## β-GaLiO2, neutral missing O atom (VO)
r2SCAN with the RPA's correction results
RPA-corrected oxygen vacancy formation energy: 4.76 eV

## VBeLiO4 in I-4, neutral missing O atom (Va(O))
r2SCAN with the RPA's correction results
RPA-corrected oxygen vacancy formation energy: 5.57 eV

## ZrMgLi2O4 in Imm2, neutral missing O atom (VO)
r2SCAN with the RPA's correction results
RPA-corrected oxygen vacancy formation energy: 7.29 eV

## Nb3SnO6 in P6_3, neutral missing O atom (VO)
r2SCAN with the RPA's correction results
RPA-corrected oxygen vacancy formation energy: 5.19 eV

## geikielite (TiMgO3), neutral missing O atom (VO)
r2SCAN with the RPA's correction results
RPA-corrected oxygen vacancy formation energy: 6.37 eV